Computed values

## C6H2B2Cl2O4 [No. 2], at 4 GPa
TASK results
remark: doubtful
electron effective mass m*: 1.62 m₀